DFT results

| Formula | Space group | System | Functional | Result | lab value |
|---|---|---|---|---|---|
| AsFMnSr | P4/nmm | transition: Néel | r²SCAN+rVV10 fit to orders, mean field | mean-field Néel temperature by the fit to orders 1505 K | - |
| BaFe2Se2S2 | C2/m | transition: Néel | r²SCAN fit to orders, mean field | mean-field Néel temperature by the fit to orders 2594 K | - |
| MnPRb | P4/nmm | transition: Néel | r²SCAN+rVV10 fit to orders, mean field | mean-field Néel temperature by the fit to orders 1394 K | - |
| BaMnO2 | C2/c | transition: Néel | r²SCAN+U fit to orders | mean-field Néel temperature by the fit to orders 467 K; Curie-Weiss temperature by the fit to orders -537 K; magnon bandwidth by the fit to orders 50 meV; magnon speed by the fit to orders 23.2 km/s | - |
| MnO$_{4}$W | F$\bar{4}$3m | transition: Néel | r²SCAN+U fit to orders, mean field | mean-field Néel temperature by the fit to orders 13 K | - |
| CoGeS$_{3}$ | P4$_{2}$/mcm | transition: Néel | r²SCAN fit to orders, mean field | mean-field Néel temperature by the fit to orders 498 K | - |
| Mn2O3 | R-3 | transition: Néel | r²SCAN+U fit to orders | mean-field Néel temperature by the fit to orders 208 K; Curie-Weiss temperature by the fit to orders -68 K; magnon bandwidth by the fit to orders 41 meV; magnon speed by the fit to orders 6.3 km/s | Mn2O3 (γ, I41/amd): Curie-Weiss temperature -150 K (approximate) |
| CrO | P42/mmc | transition: Néel | r²SCAN fit to orders, mean field | mean-field Néel temperature by the fit to orders 1165 K | - |
| CrF$_{3}$ | R$\bar{3}$c | transition: Néel | r²SCAN+U fit to orders | mean-field Néel temperature by the fit to orders 31 K; Curie-Weiss temperature by the fit to orders -24 K; magnon bandwidth by the fit to orders 6 meV; magnon speed by the fit to orders 1.8 km/s | Curie-Weiss temperature -124 K |
| Cl$_{3}$Mo | Fddd | transition: Néel | r²SCAN+U+rVV10 fit to orders | mean-field Néel temperature by the fit to orders 105 K; Curie-Weiss temperature by the fit to orders -100 K; magnon bandwidth by the fit to orders 19 meV; magnon speed by the fit to orders 7.3 km/s | - |
| BaCo$_{2}$O$_{5}$Sr | P4/mbm | transition: Néel | r²SCAN+U fit to orders, mean field | mean-field Néel temperature by the fit to orders 954 K | - |
| AsMn$_{2}$NaSe | I4mm | transition: Néel | r²SCAN fit to orders, mean field | mean-field Néel temperature by the fit to orders 1571 K | - |